## monoclinic Ag1 Al3 Cu1 Ir1 (No. 10)
DFT (PBEsol) results
mean bond length between the Ag site and its 10 nearest neighbours: 2.685 Å